Q: What does SevenNet-0 (machine-learned potential) give for SnZn4O5 (R3m)?
A: The lowest optical phonon at the zone centre (negative if imaginary) is 17.80 cm⁻¹.

Q: What does r2SCAN give for V2MoRu (Fm-3m) (at 1.5 GPa)?
A: The lowest optical phonon at the zone centre (negative if imaginary) is 203.3 cm⁻¹.

Task: estimate the GFN1-xTB (tight binding) result for CuPt-ordered GaP0.5As0.5 (under uniaxial strain of -1.5% in the [0001] direction).
Answer: lowest optical phonon at the zone centre (negative if imaginary) 57.00 cm⁻¹

Task: estimate the PBEsol result for ordered Ge0.25Si0.75 (P-4m2).
Answer: lowest optical phonon at the zone centre (negative if imaginary) 116.5 cm⁻¹

Task: estimate the GFN1-xTB (tight binding) result for In2Al3P2As3 (R3m) (at 8 gigapascals).
Answer: lowest optical phonon at the zone centre (negative if imaginary) -39.05 cm⁻¹

Task: estimate the PBEsol result for ordered GeS0.5Se0.5 (R-3m) (at 0.5 gigapascals).
Answer: lowest optical phonon at the zone centre (negative if imaginary) -79.27 cm⁻¹

Q: What does CHGNet 0.3.0 (machine-learned potential) give for ordered AlAs0.5Sb0.5 (R3m) (under biaxial strain of +2% in the (11-20) plane, other dimensions fixed)?
A: The lowest optical phonon at the zone centre (negative if imaginary) is 36.89 cm⁻¹.

Q: What does GFN1-xTB (tight binding) give for ordered Sn0.25Ge0.75 (P-4m2) ((100) in-plane biaxial strain of +1%)?
A: The lowest optical phonon at the zone centre (negative if imaginary) is 51.34 cm⁻¹.

Task: estimate the MACE-MPA-0 (machine-learned potential) result for ordered Sn0.125Si0.375Ge0.5 (P-43m).
Answer: lowest optical phonon at the zone centre (negative if imaginary) 79.55 cm⁻¹

Q: What does LDA give for Li2PdH4 (I4/mmm)?
A: The lowest optical phonon at the zone centre (negative if imaginary) is 246.7 cm⁻¹.

Q: What does PET-OMat-S (machine-learned potential) give for CuAu-ordered Ga0.5Al0.5As?
A: The lowest optical phonon at the zone centre (negative if imaginary) is 84.23 cm⁻¹.

Q: What does MS2 give for 2H-SiC (P63mc) (+2.4% biaxial strain in the (10-10) plane)?
A: The lowest optical phonon at the zone centre (negative if imaginary) is 259.5 cm⁻¹.

Q: What does LDA give for PtTe2 (P-3m1)?
A: The lowest optical phonon at the zone centre (negative if imaginary) is 105.5 cm⁻¹.

Q: What does GFN1-xTB (tight binding) give for BN (Fmm2) (at 1 GPa)?
A: The lowest optical phonon at the zone centre (negative if imaginary) is 629.9 cm⁻¹.

Q: What does PBE give for LaAlTa2O8 (P2)?
A: The lowest optical phonon at the zone centre (negative if imaginary) is 50.79 cm⁻¹.

Q: What does PET-MAD-S 1.6 (machine-learned potential) give for Al3As2Sb (I-4m2)?
A: The lowest optical phonon at the zone centre (negative if imaginary) is 74.91 cm⁻¹.

Task: estimate the PBE result for BaTiTe2H2 (Pmm2) ((100) in-plane biaxial strain of +0.75%).
Answer: lowest optical phonon at the zone centre (negative if imaginary) 60.05 cm⁻¹

Q: What does PET-MAD-S 1.6 (machine-learned potential) give for 4H-zinc sulphide?
A: The lowest optical phonon at the zone centre (negative if imaginary) is 55.41 cm⁻¹.

Task: estimate the PET-OMat-S (machine-learned potential) result for MgIr2Si (Fm-3m).
Answer: lowest optical phonon at the zone centre (negative if imaginary) 156.6 cm⁻¹

Task: estimate the EAM (force field) result for TiMoCoAl (Pmmm) (remark: doubtful: it relaxed to a cell whose proportions differ from the given one's by over 8%).
Answer: lowest optical phonon at the zone centre (negative if imaginary) 54.48 cm⁻¹

Task: estimate the PBE result for ordered HgS0.5Se0.5 (P-4m2) (under uniaxial strain of +1% in the [001] direction).
Answer: lowest optical phonon at the zone centre (negative if imaginary) 21.46 cm⁻¹

Q: What does GFN1-xTB (tight binding) give for nickel monosilicide (Pmmn) (at 8 gigapascals) (remark: doubtful: it relaxed to a cell whose proportions differ from the given one's by over 8%)?
A: The lowest optical phonon at the zone centre (negative if imaginary) is 97.17 cm⁻¹.

Task: estimate the PET-MAD-S 1.6 (machine-learned potential) result for AlCu (Pmmn).
Answer: lowest optical phonon at the zone centre (negative if imaginary) 116.7 cm⁻¹

Task: estimate the PET-OMAD-S (machine-learned potential) result for a free-standing 2D crystal of indium(I) iodide (uniaxial strain of +1% in the sheet plane, transverse to the shortest primitive vector, no Poisson relaxation).
Answer: lowest optical phonon at the zone centre (negative if imaginary) 24.79 cm⁻¹

Q: What does PET-MAD-S 1.6 (machine-learned potential) give for WTiO4 (I-4m2) ((001) in-plane biaxial strain of -2%)?
A: The lowest optical phonon at the zone centre (negative if imaginary) is -135.5 cm⁻¹.

Q: What does LDA give for a free-standing 2D crystal of MgZnPI?
A: The lowest optical phonon at the zone centre (negative if imaginary) is 29.06 cm⁻¹.

Q: What does PET-OMat-S (machine-learned potential) give for La2Al3Pb (Pmm2)?
A: The lowest optical phonon at the zone centre (negative if imaginary) is -30.73 cm⁻¹.

Task: estimate the MACE-MPA-0 (machine-learned potential) result for MoSnS4 (Cmmm).
Answer: lowest optical phonon at the zone centre (negative if imaginary) -65.44 cm⁻¹

Q: What does vdW-DF-cx give for wurtzite cadmium sulphide ((10-10) in-plane biaxial strain of -1%)?
A: The lowest optical phonon at the zone centre (negative if imaginary) is 32.58 cm⁻¹.

Task: estimate the rigid-ion Morse (force field) result for ScZnAlO4 (R3m) (-1% biaxial strain in the (0001) plane).
Answer: lowest optical phonon at the zone centre (negative if imaginary) 126.8 cm⁻¹

Q: What does PBE give for Ca2ZrHfO6 (P4/mmm)?
A: The lowest optical phonon at the zone centre (negative if imaginary) is -222.5 cm⁻¹, the mean electronic relative permittivity is 4.532, the long-wavelength refractive index (mean over directions) is 2.129 and the birefringence (extraordinary less ordinary index) is 0.001.

Q: What does RPBE+D3 give for GaBP2 (P-4m2)?
A: The lowest optical phonon at the zone centre (negative if imaginary) is 166.9 cm⁻¹.